First-principles data

formula & case & method & remark & log10 of the molecular desorption rate constant in s⁻¹ at 150 °C \\
\hline
clean TiN(100) surface & bis(ethylcyclopentadienyl)ruthenium adsorbed on a full inhibitor layer of acetone (bound by acetone → C3H5O* + ½ H2; 3.4 per nm²), surface cell area 1.78 nm² & transition-state theory on rev-vdW-DF2//r2SCAN+rVV10 & not checked against measurements; with estimated vibrations & 12.3 \\